DFT results

* Cs4TlCl5 (space group #79), (110) surface plane, 22.7 Å slab: GGA-PBEsol calculated electronic band gap 4.08 eV
* BaZn3Ga (space group I4mm), (100) surface, 4.5 Å film: HSE calculated electronic band gap 0.00 eV
* KTlPb2Br6 (space group R3), Cl substituting for Br (site 1 of 2), 1 in 18: HSE calculated largest E_g near the Fermi energy 3.195 eV, calculated energy of the lowest unoccupied state relative to the highest occupied state 3.195 eV
* V7Ge (space group #139), (100) surface plane, 6.3 Å slab: HSE work function φ 4.62 eV
* La2PdAs (space group #63), (001) surface plane, 8.7 Å slab: rMS-RPBEl calculated electronic band gap 0.00 eV
* Be4Si4SbNAs6 (space group P1): GGA-PBEsol ΔH_mix relative to Be2Si2NAs3 (C2) and Be2Si2SbAs3 (C2) 70.47 meV per atom
* vanadium(II) sulfide (space group #187), (11-20) surface plane, 7.8 Å slab: MACE-MPA-0 (machine-learned potential) surface formation energy 0.96 J/m²
* Hf2Zr2TiN5 (space group #107), (110) surface plane, 6.7 Å slab: vdW-DF-cx (remark: doubtful: it includes the strain energy of another functional's geometry) surface formation energy 1.86 J/m²
* dititanium carbide (space group #62), (100) surface plane, 19.8 Å slab: LDA work function φ 2.70 eV
* Pd7Al3 (space group #12), (110) surface plane, 3.9 Å slab: MEAM (force field) surface formation energy 1.50 J/m²
* magnesium carbodiimide (space group #166), (10-10) surface plane, 7.5 Å slab: HISS calculated minimum vertical band gap 1.288 eV
* TiGeO4 (space group Cmmm): HSE unit-cell parameter a 6.371 Å, b lattice parameter 6.405 Å, c-axis length 2.891 Å, ρ 5.195 g/cm^3, mean nearest-neighbor separation 1.904 Å, mean separation ⟨d⟩ between titanium and its 6 closest neighbors 1.944 Å